First-principles data

SevenNet-0 (machine-learned potential) gives Y2NiP (space group Amm2) a G_H of 26.20 GPa, a Hill-averaged Young's modulus of 71.06 GPa, a ν_VRH of 0.356, a polycrystalline longitudinal elastic wave velocity v_l of 4.636 km s⁻¹, a transverse wave speed c_T in a polycrystalline solid of 2.192 km s⁻¹ and a Θ_D (elastic) of 268.9 K.

GFN1-xTB (tight binding) gives Sn4Ge7Si (space group P3m1) a G_H of 17.12 GPa, a Hill-averaged Young's modulus of 46.97 GPa, an elastic stiffness constant C11 of 79.77 GPa, an elastic stiffness constant C12 of 49.34 GPa, an elastic stiffness constant C13 of 45.86 GPa and an elastic stiffness constant C33 of 113.6 GPa.

Stillinger-Weber (force field) predicts that ordered HgSe0.4Te0.6 (space group R3m) has a G_H of 15.73 GPa, a Hill-averaged Young's modulus of 42.32 GPa, an elastic stiffness constant C11 of 68.71 GPa, an elastic stiffness constant C12 of 35.48 GPa, an elastic stiffness constant C13 of 32.76 GPa and an elastic stiffness constant C33 of 71.11 GPa.

PET-OMat-S (machine-learned potential) gives ordered CsPbI2.5Br0.5 (space group Amm2) a G_H of 5.64 GPa, a Hill-averaged Young's modulus of 14.93 GPa, a frequency of the highest optical mode at Γ in the computed cell of 116.5 cm^-1, a ν_VRH of 0.325, a polycrystalline longitudinal elastic wave velocity v_l of 2.144 km s⁻¹ and a transverse wave speed c_T in a polycrystalline solid of 1.093 km s⁻¹.